| formula | case | method | remark | result |
|---|---|---|---|---|
| Si(111), with one H on each top Si atom | etch step (*Si)3Si(OCH3) + HCl(g) → (*Si)2SiCl(OCH3) + *SiH (HCl breaking the Si-Si back bond), 1.15 nm² cell | RPBE//r2SCAN+rVV10 | r2SCAN+rVV10 missed its lab check on barriers | activation barrier (from the adsorbed state) 2.01 eV; transition-state energy (relative to the separated reactants) 1.97 eV; reverse barrier 1.45 eV |
| bare InAs(110) | etch step HCl(g) → Cl (on 1 In) + H (on 1 As) (HCl splitting its H-Cl bond, starting over In and As), 1.57 nm² cell | HSE06-D3(BJ)//r2SCAN+rVV10 | not checked against measurements | activation barrier (from the adsorbed state) 0.03 eV; transition-state energy (relative to the separated reactants) -0.54 eV; reverse barrier 0.51 eV |
| H-covered InN(0001) with a 2×2 N-adatom reconstruction | reaction CH3(g) + H* → CH4(g) (abstraction by a radical) at a surface N adatom, 1.30 nm² cell | RPBE//r2SCAN+rVV10 | r2SCAN+rVV10 missed its lab check on barriers; a higher saddle may lie on the way; an electron probably moves on adsorption; the barrier may be largely the molecule's release from another site; the surface has already gained unpaired spins | activation barrier (from the adsorbed state) 0.78 eV |
| OH-terminated amorphous Ta₂O₅ (4.7 OH/nm²) | reaction O-H* + O-AlMe2* → (O)2AlMe* + CH4 (later ligand exchange; following O-H* + AlMe3 → O-AlMe2* + CH4; the grafted Al is bonded to one O and one OH of the surface), 1.27 nm² cell | HSE06-D3(BJ)//r2SCAN+rVV10 | r2SCAN+rVV10 missed its lab check on barriers; one patch of a glass that a learned potential made | activation barrier 1.04 eV; reverse barrier (from the adsorbed products) 1.26 eV |
| bare (110) surface of GaAs | etch step *GaCl2 + HCl(g) → *GaCl2-Cl + H (on 1 As), where Cl is shared with Ga (HCl splitting its H-Cl bond; once the site has reacted with 2 HCl), 1.35 nm² cell | RPBE//r2SCAN+rVV10 | not checked against measurements; the molecule first splits at other atoms | activation barrier (from an intermediate) 0.88 eV; transition-state energy (relative to the separated reactants) 0.49 eV; reverse barrier (from an intermediate) 1.36 eV |
| low-cristobalite SiO₂(101) with 4.9 single silanol groups per square nanometre | reaction O-Cu(hfac)* + N2H4 → O-Cu(NHNH2)* + Hhfac (co-reactant's ligand exchange; following O-H* + Cu(hfac)2 → O-Cu(hfac)* + Hhfac; the grafted Cu is bonded to one O of the surface), 1.63 nm² cell | r2SCAN+rVV10 | this method missed its lab check on barriers | activation barrier (from the adsorbed state) 1.65 eV; transition-state energy (relative to the separated reactants) 0.01 eV; reverse barrier (from the adsorbed products) 0.08 eV; overall barrier (largest rise from any state to a later one, desorption included) 2.01 eV |
| (110) surface of germanium with every outermost atom terminated by a single hydrogen atom | etch step (*Ge)(*GeH)2Ge• + BCl3(g) → (*Ge)(*GeH)2GeCl + BCl2(g) (the dangling bond taking Cl from BCl3), 1.36 nm² cell | rev-vdW-DF2//r2SCAN+rVV10 | r2SCAN+rVV10 missed its lab check on barriers; semilocal DFT tends to lower or remove radicals' barriers | activation barrier (from the adsorbed state) 1.38 eV; transition-state energy (relative to the separated reactants) 1.06 eV; overall barrier (largest rise from any state to a later one, desorption included) 1.68 eV |
| vitreous LaAlO₃ | reaction Al-O + H2O → Al-OH + H-O of one molecule with one Al-O bond, at the bond with the lowest transition state found | r2SCAN+rVV10 | barely checked against measurements; a learned potential made the glass; probably about 0.2 eV too low, to judge by coupled cluster on molecules; the search is unsure in glasses with a metal; the molecule may have easier ways to react; the attacked bond doesn't fully break; includes the molecule's move from another atom, where it may react more easily | activation barrier (from the molecule's lowest state beside the bond) 0.05 eV |
| bare NiO(100) surface | etch step PF3(g) → F (on 1 Ni) + PF2 (on 1 O), which forms POF2, where the POF2 is held as an anion (PF3 breaking its P-F bond), 1.38 nm² cell | HSE06-D3(BJ)//r2SCAN+rVV10 | not checked against measurements; no Hubbard U | activation barrier (from an intermediate) 1.04 eV; transition-state energy (relative to the separated reactants) 0.20 eV; reverse barrier (from an intermediate) 0.56 eV; overall barrier (largest rise from any state to a later one) 1.04 eV |
| OH/NH-terminated β-Si₃N₄(0001) (6.0 OH/nm², 6.0 NH/nm²) | etch step (*N)2Si(OH)2 + H2O(g) → (*N)Si(OH)3 + *NH (H2O breaking the Si-N back bond; once the site has reacted with 1 H2O; the site also has a dative bond to *NH2), 1.50 nm² cell | HSE06-D3(BJ)//r2SCAN+rVV10 with a CCSD(T) cluster correction | r2SCAN+rVV10 missed its lab check on barriers; a higher saddle may lie on the way; includes the relief of any strain from the step before; the surface is metastable, as it has a lower form | activation barrier (from the adsorbed state) 1.33 eV; transition-state energy (relative to the separated reactants) 0.64 eV |
| hydroxylated monoclinic HfO2(-111), with 2.3 terminal OH and 2.3 bridging OH per nm² | reaction O-H* + O-Zr(NMe2)3* → (O)2Zr(NMe2)2* + HNMe2 (later ligand exchange; following O-H* + Zr(NMe2)4 → O-Zr(NMe2)3* + HNMe2; the grafted Zr is bonded to two O of the surface), 1.31 nm² cell | RPBE//r2SCAN+rVV10 | r2SCAN+rVV10 missed its lab check on barriers | activation barrier 1.35 eV |
| hydroxylated TiO₂ (anatase) (001), 4.7 terminal OH/nm^2 | reaction (O)2Ti(NMe2)2* + H2O → (O)2Ti(NMe2)(OH)* + HNMe2 (co-reactant's ligand exchange; following O-H* + Ti(NMe2)4 → O-Ti(NMe2)3* + HNMe2 and then O-H* + O-Ti(NMe2)3* → (O)2Ti(NMe2)2* + HNMe2; the grafted Ti is bonded to two O of the surface), 1.28 nm² cell | r2SCAN+rVV10 | this method missed its lab check on barriers; other bonds change too; the starting fragment isn't quite the equation's | activation barrier (from the adsorbed state) 0.79 eV |
| amorphous organosilica (SiCOH) with a quarter of its siloxane linkages replaced by Si-CH₂-Si (represented by Si₃₂C₁₆O₄₈H₃₂) | reaction Si-O + CH3OH → Si-OCH3 + H-O of one molecule with one Si-O bond, at the bond with the lowest transition state found | PBE0-D3(BJ) on r2SCAN+rVV10 geometries | barely checked against measurements; the glass is a bond-switching model; probably about 0.2 eV too low, to judge by coupled cluster on molecules | activation barrier (from the molecule's lowest state beside the bond) 1.34 eV |
| otherwise clean GaN(10-10) | reaction NH3(g) + CH3* → NH2* + CH4(g) (exchange with a surface group; the molecule's H atom bonds to the surface group's C atom, and the rest of the molecule stays on the surface) at a surface Ga atom, a neighbouring N bears H, 1.32 nm² cell | r2SCAN+rVV10 | not checked against measurements; a higher saddle may lie on the way; the barrier may be largely the molecule's release from another site; the saddle covers only a later part of the step | activation barrier (from the adsorbed state) 1.50 eV; transition-state energy (relative to the separated reactants) -0.19 eV |
| InF3(01-12) | ligand transfer F* + Ga(CH3)3 → CH3* + GaF(CH3)2, which hands CH3 to a top In atom (originally bonded to 6 F), 1.17 nm² cell | RPBE//r2SCAN+rVV10 | r2SCAN+rVV10 missed its lab check on barriers; a higher saddle may lie on the way; a ligand has nearly transferred in the adsorbed state; the barrier may be largely the molecule's release from another site; the saddle may be that of another motion | activation barrier (from the adsorbed state) 0.71 eV |
| bare GaP(110) surface | etch step *Ga + *PH2 + HBr(g) → *Ga-Br + PH3(g) (HBr turning PH2 into PH3; once the site has reacted with 2 HBr), 1.25 nm² cell | HSE06-D3(BJ)//r2SCAN+rVV10 | not checked against measurements; a higher saddle may lie on the way; the saddle covers only a later part of the step | activation barrier (from the adsorbed state) 0.83 eV; transition-state energy (relative to the separated reactants) 0.23 eV |
| Mo(110) with 0.9 I per nm² on its terrace | etch step *MoI + *I → MoI2(g) (the Mo is an adatom, and takes I from the terrace), 1.12 nm² cell | RPBE//r2SCAN+rVV10 | not checked against measurements; a higher saddle may lie on the way | activation barrier 0.29 eV; reverse barrier (from the adsorbed products) 0.12 eV |
| bare α-Al2O3(1-102) | etch step PF3(g) → F (on 1 Al) + PF2 (on 2 Al and 1 O) (PF3 breaking its P-F bond), 1.22 nm² cell | r2SCAN+rVV10 | not checked against measurements; the path starts from an adduct; the saddle covers only a later part of the step | activation barrier (from the start of the path) 0.01 eV; transition-state energy (relative to the separated reactants) -1.96 eV |
| amorphous hydrogenated silicon with 10 at.% hydrogen content (simulated as H₁₂Si₁₀₈) | reaction Si-H + HBr → Si-Br + H2 of one molecule with one Si-H bond, mean over 2 typical bonds | rev-vdW-DF2 on r2SCAN+rVV10 geometries | barely checked against measurements; a learned potential made the glass; probably about 0.2 eV too low, to judge by coupled cluster on molecules; the molecule may have easier ways to react | activation barrier (from the molecule's lowest state beside the bond) -0.02 eV |
| hydroxylated bixbyite In2O3(111), with 3.4 bridging OH per nm² | etch step *In + *OH + HF(g) + NH3(g) → *In-F + H2O(g) + NH3(g) (HF turning OH into H2O, with NH3 as the proton's relay), 1.78 nm² cell | rev-vdW-DF2//r2SCAN+rVV10 | not checked against measurements; a higher saddle may lie on the way; the barrier may be largely the molecule's release from another site; the saddle covers only a later part of the step | activation barrier (from the adsorbed state) 0.22 eV; transition-state energy (relative to the separated reactants) -1.61 eV |
| H-terminated Ge(001)-(2×1) | reaction SiH2Cl2(g) + H* → SiH2Cl* + HCl(g) (exchange with a surface group; the molecule's Si atom gives one of its own H atoms to the leaving group, and takes the surface's) at a surface Sn atom next to Ge, 2.56 nm² cell | RPBE//r2SCAN+rVV10 | not checked against measurements | activation barrier (from the adsorbed state) 1.61 eV; transition-state energy (relative to the separated reactants) 1.86 eV; reverse barrier (from an intermediate) 1.44 eV; overall barrier (largest rise from any state to a later one, desorption included) 1.86 eV |
| otherwise clean (2×4)-reconstructed (001) surface of InP with mixed dimers | reaction H2(g) + Cl* → H* + HCl(g) (exchange with a surface group; the molecule's H atom bonds to the surface group's Cl atom, and the rest of the molecule stays on the surface) at a surface In atom, a neighbouring P bears H, 2.77 nm² cell | ωB97M-V//r2SCAN+rVV10 | not checked against measurements | activation barrier (from the adsorbed state) 1.60 eV; transition-state energy (relative to the separated reactants) 1.51 eV; reverse barrier (from the adsorbed products) 0.56 eV; overall barrier (largest rise from any state to a later one, desorption included) 1.60 eV |
| fluorinated wurtzite ZnO(10-10) at an F density of 11.9 per square nanometre | etch step *ZnF + *O + HF(g) + HF(g) → *ZnF-F + *O-H + HF(g), where F is shared with Zn and Zn (HF splitting its H-F bond over ZnF and O, with a second HF as the proton's relay), at a site with one Zn that starts bonded to O at 1.88, O at 1.93, O at 1.99 and F at 2.05 Å, 1.34 nm² cell | HSE06-D3(BJ)//r2SCAN+rVV10 | not checked against measurements; a barrierless path may exist; a higher saddle may lie on the way; the saddle covers only a later part of the step; the saddle may be that of another motion; the surface is metastable, as it has a lower form | activation barrier (from the start of the path) 0.04 eV; transition-state energy (relative to the separated reactants) -1.45 eV; overall barrier (largest rise from any state to a later one, desorption included) 0.65 eV |
| non-crystalline SiOₓ of composition x = 1.75 (Si₄₀O₇₀ cell) | reaction Si-Si + NH3 → Si-NH2 + H-Si of one molecule with one Si-Si bond, at one 2.32 Å bond picked as typical, with the attacked Si bonded to 3 O and 1 Si, and the leaving Si to 2 O and 2 Si at angles of 106°, 106° and 117° to the bond | r2SCAN+rVV10 | barely checked against measurements; the glass is a bond-switching model; other bonds change too; probably about 0.2 eV too low, to judge by coupled cluster on molecules; includes the molecule's move from another atom, where it may react more easily; the search may have missed a lower form | activation barrier (from the molecule's lowest state beside the bond) 2.97 eV |